Simulation summary

Within HISS, monoclinic Au₁₈PtPd₁₄ (C2/m) is found to have a density of states within about 0.4 eV of the Fermi level of 0.343 states/eV per atom.
Within BEEF-vdW, Ba substituting for K (Ba_{K}) in tetragonal AcKCl₄ (P4/mmm) (1 in 4) is found to have a theoretical widest gap near the Fermi level of 4.854 eV and a theoretical gap between filled and empty levels of 0.000 eV.
Within r2SCAN meta-GGA, the neutral Ge vacancy (V_{Ge}) (5-fold site) in tetragonal Pd₄La₂Ge₃Si (P-4m2) (30-atom cell) is found to have a density of states within about 0.4 eV of the Fermi level of 0.515 states/eV per atom.
The (010) facet of orthorhombic PdTl₂ClBr₃ (Amm2) (15.2 Å film) was studied in HSE06 hybrid DFT, where its mean distance to the nearest neighbour equals 2.656 Å, its distance between the film's outermost nuclei equals 15.37 Å and its shortest distance between two atoms equals 2.308 Å.
Within HSE06 hybrid DFT, monoclinic BaTeSe₂ (C2/c) is found to have a theoretical band gap of 0.9 eV.
Within HSEsol, Pb substituting for Si (Pb_{Si}) in tetragonal Zr₂Si (I4/mcm) (1 in 8) is found to have a density of states within about 0.4 eV of the Fermi level of 0.391 states/eV per atom.
Within MVS, a thin film exposing the (100) face of Sn₄Ir (about 13 Å thick, with Ge for the outermost Sn) is found to have a work function of 4.6 eV.
Within r2SCAN meta-GGA, the (10-10) facet of hexagonal CoRuNb (P6₃/mmc) (14.5 Å film) (remark: doubtful) is found to have a density of states within about 0.2 eV of the Fermi level of 0.527 states/eV per atom, a spin polarisation near the Fermi level of -18.33 % and a largest spin moment on one atom of 1.492 μB.
orthorhombic Mo₅V₆Ti (Cmmm) was studied in DFT (PBEsol) (remark: without LO-TO splitting), where its top optical phonon equals 297 cm-1.
A (100) film of LaNiCuSi2 (about 8 Å thick (on the ordered crystal's own axes), with Ag for the outermost Cu) was studied in SOGGA, where its density of states within about 0.2 eV of the Fermi level equals 0.585 states/eV per atom.
Within DFT (PBEsol), the (11-20) facet of rhombohedral AlCoLa₂O₆ (R-3) (5.4 Å film) (remark: doubtful) is found to have an electron affinity of 4.7 eV.
tetragonal ZrYN₂ (P4/mmm) was studied in r2SCAN meta-GGA, where its lattice constant a equals 3.344 Å and its lattice constant c equals 4.717 Å.
orthorhombic Nb₂TiZrSi₈ (C222) was studied in PET-OMat-S (machine-learned potential), where its bulk modulus equals 151 GPa.
The (100) facet of monoclinic BaPt₂GeBi (P2₁/m) (14.3 Å film) was studied in DFT (PBEsol), where its density of states within about 0.2 eV of the Fermi level equals 0.523 states/eV per atom.
Within r²SCAN+rVV10, rhombohedral TaSSe (R3m) is found to have a density of states within about 0.2 eV of the Fermi level of 0.745 states/eV per atom and a mean Fermi velocity of 2.753 10⁵ m/s.
The (0001) facet of hexagonal Sn₂V (P6₄22) (7.3 Å film) was studied in r2SCAN meta-GGA, where its theoretical band gap equals 0.0 eV.
Within mBEEF, In substituting for Al in Ga2AlN2As (Imm2) (1 in 5) (remark: doubtful: it includes the strain energy of another functional's geometry) is found to have a substitution energy of 1.9 eV.
orthorhombic FeCu₂SiSe₄ (Fmm2) was studied in r2SCAN meta-GGA, where its theoretical widest gap near the Fermi level equals 0.683 eV and its theoretical gap between filled and empty levels equals 0.683 eV.
The (110) surface of Co2ZnGe (P4/mmm) (8.0 Å film) was studied in v2-sregTM, where its work function equals 4.9 eV.
Within DFT (PBEsol), triclinic Cu₂AuAgPt₃ (P1) is found to have a volume of 15 Å³/atom.
Sn substituting for Sb (Sn_{Sb}) (10-fold site) in triclinic Ni₅Sb₂ (P-1) (1 in 8) was studied in r²SCAN+rVV10+SOC, where its density of states within about 0.4 eV of the Fermi level equals 0.723 states/eV per atom.
The neutral Cu vacancy (V_{Cu}) in monoclinic Ga₂CuSc₂ (C2/m) (30-atom cell) was studied in HSEsol, where its density of states within about 0.4 eV of the Fermi level equals 0.474 states/eV per atom.
Within r2SCAN meta-GGA, the (001) surface of EuPtGe (P213) (12.9 Å film) is found to have a net moment of 2.3 μB/atom.
rhombohedral AgCo₂Ir (R-3m) was studied in PBEsol+DMFT, where its largest lasting moment of a d shell in the paramagnet equals 1.157 μB and its largest instantaneous moment of a d shell equals 1.727 μB.